## Sr2ZnMoO6 (No. 87)
r2SCAN meta-GGA results
formation energy from the elements: -2.59 eV/atom

## OsPdAs4 (No. 43)
HSE06 hybrid DFT results
computed minimum direct band gap: 0.79 eV

## ScNbBe2C2 (P-6m2)
r2SCAN meta-GGA results
computed band gap Eg: 0.00 eV

## Li6NiZn2Si3 (Imm2)
r2SCAN meta-GGA results
formation energy from the elements: -0.32 eV/atom

## Tl3InCl4 (No. 166)
a fit to the RPA's screening (on r2SCAN's bands) results
inverse range of the dielectric screening: 1.21 Å⁻¹

## Ag3SbPo4 (No. 121)
r2SCAN meta-GGA results
crystal density: 7.32 g/cm³
cohesive energy: 2.40 eV/atom
DOS(EF): 0.216 per eV per atom

## MgScO(BO3) (No. 11)
r2SCAN meta-GGA results
crystal density: 3.35 g/cm³
cohesive energy: 6.51 eV/atom
lab value: MgScO(BO3) (warwickite, Pnma): density = 3.325 g/cm³ (X-ray diffraction)

## CsBrCl2 (R-3m)
r2SCAN+rVV10 results
mean atomic volume: 31.8 Å³ per atom

## NaLu(SeO4)2 (No. 12)
HSE06, of the electrons alone, at long wavelengths results
birefringence magnitude: 0.043
refractive index n: 1.582

## MgZnTe2 (No. 115)
r2SCAN+rVV10 results
formation energy from the elements: -0.76 eV/atom

## LiDyPdBi (No. 216)
r2SCAN meta-GGA results
formation energy from the elements: -0.62 eV/atom

## ZnPo (P63mc)
r2SCAN+rVV10 results
crystal density: 7.33 g/cm³
energy relative to competing phases: 7 meV/atom
cohesive energy: 2.33 eV/atom
lab value: ZnPo (sphalerite, F-43m): density = 7.2 g/cm³

## Al4Si4C7 (R-3m)
r2SCAN+rVV10 results
formation energy from the elements: -0.20 eV/atom

## WPdP8 (P-1)
r2SCAN meta-GGA results
magnetic moment: 0.00 μ_B/atom

## BaNiPH (No. 123)
r2SCAN meta-GGA results
crystal density: 5.08 g/cm³
energy relative to competing phases: 45 meV/atom
cohesive energy: 3.86 eV/atom
DOS(EF): 0.47 per eV per atom

## BaPtSi3 (No. 107)
r2SCAN meta-GGA results
crystal density: 7.01 g/cm³
energy relative to competing phases: 14 meV/atom
cohesive energy: 4.99 eV/atom
DOS(EF): 0.33 per eV per atom

## ThSeS (No. 11)
r2SCAN meta-GGA results
magnetic moment: 0.00 μ_B/atom

## ilmenite magnesium metastannate
HSE06 hybrid DFT results
computed minimum direct band gap: 4.73 eV

## NaCaBiSe3 (Cc)
r2SCAN+rVV10 results
mean atomic volume: 26.2 Å³ per atom

## NaSCN (R3m)
G₀W₀@r2SCAN results
smallest vertical quasi-particle gap at the G₀W₀ level with an r²SCAN reference: 7.06 eV
energy difference between the lowest direct and fundamental quasiparticle gaps (G₀W₀, r²SCAN starting point): 0.22 eV

## YCoSi2 (No. 63)
r2SCAN meta-GGA results
energy width of the hyperbolic regime: 0.00 eV
C* (CIE L*C*h): 1
L* colour parameter: 69
a*: 1
CIE b*: -1
lowest principal plasma energy: 2.81 eV

## KCu3Te2 (No. 12)
r2SCAN meta-GGA results
magnetic moment: 0.00 μ_B/atom

## monoclinic GeAs (C2/m)
r2SCAN+rVV10 results
formation energy from the elements: -0.06 eV/atom

## SrZn (No. 194)
r2SCAN meta-GGA results
energy relative to competing phases: 22 meV/atom
DOS(EF): 0.50 per eV per atom